Computed values

crystal, space group, system, method, remark, formation energy E_f [eV]
SrCa2Pd2, P4/mbm, "neutral Pd vacancy, 30-atom cell, from the pure elements", r²SCAN, -, 1.46
scandium oxyorthosilicate (Sc₂SiO₅), I4₁/amd, "neutral missing oxygen atom (4-fold site), 32-atom simulation cell, with respect to the elemental phases", SevenNet-0 (machine-learned potential), -, 7.09
V2Se3, -, "neutral Se vacancy (site 3 of 3) in a sheet, 30-atom cell, V-rich", PBEsol, -, 0.89
CuHf₄Zn₃, P4/mmm, "neutral hafnium on the copper site, 32-atom simulation cell, with respect to the elemental phases", r2SCAN+SOC, doubtful: it includes the strain energy of another functional's geometry, 1.21
Co₃NPd, Pm3̄m, "neutral missing palladium atom, 40-atom simulation cell, with respect to the elemental phases", r²SCAN, -, 1.26
Ga₄Mg₃Zn, P1̄, "neutral missing zinc atom, 32-atom simulation cell, with respect to the elemental phases", r²SCAN, -, 0.28
HfZrCGe, P-6m2, "neutral C vacancy, 32-atom cell, from the pure elements", optB88-vdW, doubtful: it includes the strain energy of another functional's geometry, 3.50
AgCa₂O₆Te, P1, "neutral missing oxygen atom (site 2 of 6), 30-atom simulation cell, with respect to the elemental phases", PBEsol, -, 0.52
CaIrSr₂, Pnma, "neutral xenon interstitial, 32-atom simulation cell, with respect to the elemental phases", PET-OMat-S (machine-learned potential), -, 2.19
CdF₇TlZr, Cmcm, "neutral thallium on the zirconium site, 40-atom simulation cell, with respect to the elemental phases", SevenNet-l3i5 (machine-learned potential), -, 10.10
Hf₂S₄Se₆Sn₃, P3m1, "neutral native tin interstitial, 45-atom simulation cell, with respect to the elemental phases", LDA, doubtful: it includes the strain energy of another functional's geometry, 0.04
GaPdSc, P6̄m2, "neutral scandium on the gallium site, 36-atom simulation cell, with respect to the elemental phases", r²SCAN, doubtful, 1.11